Calculated properties

compound; symmetry; system; theory; result
Na7LiO8; C2/m; -; SevenNet-l3i5 (machine-learned potential); "G_VRH 20.39 GPa; polycrystalline Young's modulus (Hill) 53.22 GPa; highest Γ-point phonon frequency of the simulation cell 792.8 cm^-1; Hill-averaged Poisson ratio 0.305; polycrystalline longitudinal sound velocity 5.403 km/s; polycrystalline shear wave velocity 2.861 km/s"
SrAuIn; No. 62; (100) face, 3.8 Å slab; r2SCAN; "mean nearest-neighbour distance 2.897 Å; separation of the film's two opposite outermost atomic planes 2.859 Å; shortest interatomic contact 2.784 Å"
Y2SiS; No. 141; -; HSE06; electronic density of states near the Fermi level (within about 0.2 eV) 0.124 states/eV per atom
HfB2; No. 164; -; TM; electronic density of states near the Fermi level (within about 0.4 eV) 0.091 states/eV per atom
TaPt2S3Se3; No. 156; -; HSE06+D3(BJ); electronic density of states near the Fermi level (within about 0.4 eV) 0.177 states/eV per atom
La2FeGe4; Amm2; (110) surface, 7.6 Å film; HSE06; theoretical band gap 0.00 eV
FeCo3Pd2; No. 156; (11-20) face, 7.8 Å slab; PBEsol; "electronic density of states near the Fermi level (within about 0.2 eV) 0.949 states/eV per atom; spin polarization near the Fermi level -70.56 %; max. atomic spin moment ms 2.985 μ_B"
Y2CS; No. 194; (11-20) face, 9.2 Å slab; r2SCAN+rVV10; theoretical Eg^dir 0.427 eV